We ran DFT (PBE) on the alpha′-CoFe(1 1 0) surface (10.0 Å slab) and found that its surface energy is 2.32 J/m2.